tetragonal CaY2As2 (space group P4/mbm, no. 127) by PET-OMAD-S (machine-learned potential) (remark: without LO-TO splitting) => top optical phonon 220 cm⁻¹
trigonal Ti5Co7 (space group P-3m1, no. 164) by MACE-MPA-0 (machine-learned potential) (remark: without LO-TO splitting) => top optical phonon 346 cm⁻¹
tetragonal Sc3Ru2Ir (space group P4/mmm, no. 123) by DFT-PBEsol (remark: without LO-TO splitting) => top optical phonon 309 cm⁻¹
tetragonal Nb5W4Mo (space group P4/mmm, no. 123) by PET-OMAD-S (machine-learned potential) (remark: without LO-TO splitting) => top optical phonon 240 cm⁻¹
rhombohedral CoCuO3 (space group R-3, no. 148) by DFT-r2SCAN (remark: without LO-TO splitting) => top optical phonon 622 cm⁻¹
V2Pd2C (space group R-3m) by PET-MAD-S 1.6 (machine-learned potential) (remark: without LO-TO splitting) => top optical phonon 702 cm⁻¹
orthorhombic Ag5Sn (space group Cmmm, no. 65) by DFT-PBEsol (remark: without LO-TO splitting) => top optical phonon 158 cm⁻¹
Y3PtIn5 (space group P-62m) by DFT-PBEsol (remark: without LO-TO splitting) => top optical phonon 171 cm⁻¹
hexagonal Ca2Mg3Ag (space group P6_3/mmc, no. 194) by PET-OMat-S (machine-learned potential) (remark: without LO-TO splitting) => top optical phonon 289 cm⁻¹
monoclinic Nb5V (space group C2/m, no. 12) by DFT-PBEsol (remark: without LO-TO splitting) => top optical phonon 206 cm⁻¹
orthorhombic Pb3CdS4 (space group Imm2, no. 44) by optB88-vdW (remark: without LO-TO splitting) => top optical phonon 240 cm⁻¹
KLiRhF6 (space group P312) by SevenNet-0 (machine-learned potential) (remark: without LO-TO splitting) => top optical phonon 557 cm⁻¹
cubic ZrAg2In (space group Fm-3m, no. 225) by PET-OMAD-S (machine-learned potential) (remark: without LO-TO splitting) => top optical phonon 162 cm⁻¹
tetragonal TaVSi (space group P4/nmm, no. 129) by PET-OMat-S (machine-learned potential) (remark: without LO-TO splitting) => top optical phonon 424 cm⁻¹
tetragonal Ba3Ca4 (space group I4/mmm, no. 139) by PET-MAD-S 1.6 (machine-learned potential) (remark: doubtful: it relaxed to a cell whose proportions differ from the given one's by over 8%; without LO-TO splitting) => top optical phonon 148 cm⁻¹
orthorhombic Cr5MnRh6 (space group Cmmm, no. 65) by DFT-PBEsol (remark: not the ground state; doubtful; without LO-TO splitting) => top optical phonon 303 cm⁻¹
rhombohedral PdCu2Sn4 (space group R-3m, no. 166) by DFT-PBEsol (remark: without LO-TO splitting) => top optical phonon 197 cm⁻¹
orthorhombic SrMgAu (space group Pnma, no. 62) by PET-OMat-S (machine-learned potential) (remark: without LO-TO splitting) => top optical phonon 202 cm⁻¹
trigonal Al4P2AsSb (space group P3m1, no. 156) by DFT-PBEsol (remark: without LO-TO splitting) => top optical phonon 425 cm⁻¹
rhombohedral In3Al2N2P3 (space group R3m, no. 160) by DFT-PBEsol (remark: without LO-TO splitting) => top optical phonon 684 cm⁻¹
monoclinic Au3Cu7 (space group C2/m, no. 12) by EAM (force field) (remark: without LO-TO splitting) => top optical phonon 229 cm⁻¹
trigonal Ni2AuInSb (space group P3m1, no. 156) by DFT-PBEsol (remark: without LO-TO splitting) => top optical phonon 240 cm⁻¹
SrIrCoB2 (space group I-4m2) by DFT-PBEsol (remark: without LO-TO splitting) => top optical phonon 679 cm⁻¹
tetragonal La5Ag4Cu (space group P4/mmm, no. 123) by DFT-PBEsol (remark: without LO-TO splitting) => top optical phonon 110 cm⁻¹